Compound  Space group  Theory  Remark  ion-clamped dielectric constant
LaInO<sub>3</sub> (lanthanum indate)  Pnma, #62  r2SCAN meta-GGA  a coarse k-mesh leaves it low  4.5